Computed values

At the HSE level, the rubidium arsenide RbAs [P2₁/c, No. 14] shows a theoretical Eg of 1.3 eV.